Calculated properties

Calculations on AuCd2GaTe4 in I-42m with SevenNet-0 (machine-learned potential) yield a formation energy per atom of -0.38 eV/atom.